Computed values

We ran r²SCAN on r²SCAN+rVV10 geometries on an unsupported (101) slab of rutile TiO2 (space group P42/mnm) containing 6 cation layers (uncovered surfaces) (remark: not checked against measurements; these methods wrongly put other TiO2 phases below rutile) and found that its energy relative to bulk rutile (P42/mnm) is 322.0 meV per cation.